With ωB97M-V//r2SCAN+rVV10, we obtain for the reaction O-H* + SiMe3(OMe) → O-SiMe2(OMe)* + CH4 (first ligand exchange) on α-cristobalite SiO2(101) with 4.9 single silanols per nm² (1.63 nm² cell) (remark: r2SCAN+rVV10 missed its lab check on barriers) an Ea from the adsorbed state of 2.10 eV, a saddle-point energy relative to the separated reactants of 1.29 eV and an energy barrier of the reverse surface reaction, from adsorbed products of 3.35 eV.
With r2SCAN+rVV10, we obtain for the reaction Si2H6(g) → SiH3* + SiH3* (dissociative adsorption) at two top atoms that surface each other across a trough (bare Si and bare Si) on otherwise H-terminated Si(110) (1.25 nm² surface cell) (remark: this method missed its lab check on barriers; a barrierless path may exist) an Ea from the adsorbed state of 0.48 eV, a saddle-point energy relative to the separated reactants of 0.22 eV, a reverse activation barrier Ea(rev) of 2.59 eV and a max(Ej − Ei) over all states i and later states j of the reaction path of 0.48 eV.